DFT results

rhombohedral CuInO2 in R3m, (11-20) facet, 3.5 Å thick by vdW-DF-cx -> electron affinity χ 4.5 eV
CdCl2-type Cl2Co, 2D sheet, 3L by r2SCAN+rVV10 -> electron affinity χ 5.4 eV
cubic Ag2O in Pn-3m, (111) surface, 8.2 Å film by revPBE -> electron affinity χ 4.5 eV
Se2Zr, 2D sheet by GGA-PBEsol -> electron affinity χ 5.2 eV
AgBiS2 in R-3m, (11-20) surface, 8.3 Å film by PBEsol+D3(BJ) -> electron affinity χ 3.5 eV
ordered In0.5Ga0.5S, 2D sheet by r²SCAN (remark: doubtful) -> electron affinity χ 4.4 eV
O2Si, (001)-oriented film, approx. thickness 9 Å, Se instead of the outermost O by rev-vdW-DF2 -> electron affinity χ 4.3 eV
orthorhombic Cd2Te3Zn in Imm2, (0 1 0) facet, 13.5 Å thick by HSE06@PBE -> electron affinity χ 3.5 eV